First-principles data

r2SCAN+rVV10 predicts that a (112)-oriented K$_{6}$Bi$_{2}$O surface [C2/c] has a surface energy of 0.3 J/m2.
DFT (PBEsol) gives TlNbO$_{3}$ [P4mm] a density of 7.29 g/cm³ and an energy above competing phases of 44 meV/atom.
hybrid DFT (HSE06) predicts that Sr3SnI2 [Immm] has a calculated least direct gap of 0.53 eV and a calculated band gap with spin-orbit coupling of 0.34 eV.
DFT (r2SCAN) predicts that ScMn$_{2}$Fe$_{4}$Sn$_{6}$ [Cmmm] has a largest atomic moment of 3.40 μB, a magnetisation of 0.00 T, a size of the spin polarisation at Fermi level of 0.00 % and a lead of parallel spins over the best other order of -4 meV per magnetic atom.